First-principles data

PBE run on Ti2SiPb (space group P-6m2), -1% (0001) biaxial strain finished: cell volume per atom = 19.9 Å^3/atom